DFT results

DFT (r2SCAN) run on HfMo₄Sc (space group F4̄3m) finished: first-neighbor distance r(Mo–Mo) = 2.67 angstrom, closest Hf–Mo contact distance = 3.13 angstrom, closest Sc–Mo contact distance = 3.13 angstrom
r2SCAN+rVV10 shifted to the HSE06 gap run on Ba4Fe2S4I5 (space group I4/m) finished: n(E ⊥ c) at 589 nm = 2.23, refractive index along the c axis at 589 nm = 2.37
DFT (r2SCAN) run on B₂RhRuY (space group I4̄m2) finished: Y 4d projected DOS at the Fermi level (states/eV per Y atom) = 0.19, Ru 4d projected DOS at the Fermi level (states/eV per Ru atom) = 0.15, Rh 4d projected DOS at the Fermi level (states/eV per Rh atom) = 0.092, B 2p projected DOS at the Fermi level (states/eV per B atom) = 0.089
hybrid DFT (HSE06) run on Ca₂S₆SrU (space group R3) finished: theoretical band-gap energy = 2.50 eV
r2SCAN+rVV10 run on AsCl₆CuRb₂ (space group Fm3̄m) finished: energy separation between the two highest valence bands = 0.47 eV
DFT (r2SCAN) run on PTeTi₂ (space group R3m) finished: mean imaginary dielectric constant ε₂ due to interband transitions at wavelengths of 800 to 2500 nm = 28
DFT (r2SCAN) run on Ag₂HfTi (space group P4mm) finished: formation enthalpy = -0.07 eV atom⁻¹
DFT (r2SCAN) run on Pa3N4Se (space group P4/mmm) finished: electric field gradient (EFG) V_zz at nitrogen nuclei = 0.48 ×10²¹ V/m², EFG asymmetry (N) = 0.95, absolute value of eQV_zz/h at the nitrogen nucleus = 0.236 MHz, highest NQR transition frequency for N = 0.233 MHz, electric field gradient (EFG) V_zz at selenium nuclei = -4.58 ×10²¹ V/m², EFG asymmetry (Se) = 0.00